* Ti4Rh (R-3m): r²SCAN (remark: doubtful) c-axis unscreened plasma energy 3.072 eV